First-principles data

We ran the study of a defect in HSE06 (with r2SCAN's lattice and size correction) on the arsenic self-interstitial in CuAsSe (Pbcn) and found that its defect's acceptor level by HSE06, above the valence-band top is 0.39 eV and its defect's deepest level by HSE06, from the nearer band edge is 0.25 eV.
We ran the study of a defect in HSE06 (in r2SCAN+rVV10's lattice) on a substitutional fluorine impurity at the oxygen site in tin(II) metaphosphate (Pbca) and found that its defect's acceptor level by HSE06, above the valence-band top is 2.09 eV.
We ran the study of a defect in HSE06 (with r2SCAN+rVV10's lattice and size correction) on V on Ge's site in orthorhombic GeS (Pnma) and found that its defect's acceptor level by HSE06, above the valence-band top is 1.65 eV and its defect's deepest level by HSE06, from the nearer band edge is 0.04 eV.
We ran a hydrogen-like model (on r2SCAN+rVV10's band mass) on interstitial fluorine in tungsten sulfoselenide (P-3m1) (remark: a hydrogen-like estimate) and found that its defect's acceptor level by HSE06, above the valence-band top is 0.10 eV and its defect's deepest level by HSE06, from the nearer band edge is 0.10 eV.
When interstitial chlorine in Cu2GeO3 (Cc) is calculated with the study of a defect in HSE06 (in r2SCAN's lattice), the defect's acceptor level by HSE06, above the valence-band top is 0.65 eV and the defect's deepest level by HSE06, from the nearer band edge is 0.65 eV.
We ran the study of a defect in HSE06 (with r2SCAN's lattice and size correction) on a substitutional arsenic impurity at the selenium site in Cu2MgSiSe3S (Cm) and found that its defect's acceptor level by HSE06, above the valence-band top is 0.90 eV and its defect's deepest level by HSE06, from the nearer band edge is 0.90 eV.
We ran the study of a defect in HSE06 (with r2SCAN+rVV10's lattice and size correction) on a substitutional cobalt impurity at the zinc site in ZnBeTe2 (P-4m2) and found that its defect's acceptor level by HSE06, above the valence-band top is 1.56 eV and its defect's deepest level by HSE06, from the nearer band edge is 0.94 eV.
We ran the study of a defect in HSE06 (with r2SCAN's lattice and size correction) on a chromium substitutional in 4H-germanium and found that its defect's acceptor level by HSE06, above the valence-band top is 0.28 eV and its defect's deepest level by HSE06, from the nearer band edge is 0.28 eV.
When interstitial hydrogen in β-tantalum oxynitride (P2_1/c) is calculated with the study of a defect in HSE06 (with r2SCAN+rVV10's lattice and size correction), the defect's acceptor level by HSE06, above the valence-band top is 2.88 eV, the defect's deepest level by HSE06, from the nearer band edge is 0.26 eV, the interstitial hydrogen's donor level below the conduction-band bottom, by HSE06 is 0.26 eV and the formation energy of interstitial H⁺ at the valence-band top, from H2 gas, by HSE06 is -0.77 eV.
We ran the study of a defect in HSE06 (with r2SCAN's lattice and size correction) on a substitutional radium impurity at the titanium site in BST50 (I4mm) and found that its defect's acceptor level by HSE06, above the valence-band top is 1.63 eV and its defect's deepest level by HSE06, from the nearer band edge is 1.63 eV.
When the sulfur self-interstitial in Bi3Te2S (P-3m1) is calculated with a hydrogen-like model (on r2SCAN+rVV10's band mass) (remark: a hydrogen-like estimate), the defect's acceptor level by HSE06, above the valence-band top is 0.00 eV and the defect's deepest level by HSE06, from the nearer band edge is 0.00 eV.
When a substitutional chromium impurity at the silicon site in AgCuCdSiTe4 (I-4) is calculated with the study of a defect in HSE06 (with r2SCAN+rVV10's lattice and size correction), the defect's acceptor level by HSE06, above the valence-band top is 0.50 eV and the defect's deepest level by HSE06, from the nearer band edge is 0.50 eV.
We ran the study of a defect in HSE06 (with r2SCAN+rVV10's lattice and size correction) on a substitutional phosphorus impurity at the sulfur site in wurtzite-stannite Cu2HgSiS4 and found that its defect's acceptor level by HSE06, above the valence-band top is 0.71 eV and its defect's deepest level by HSE06, from the nearer band edge is 0.71 eV.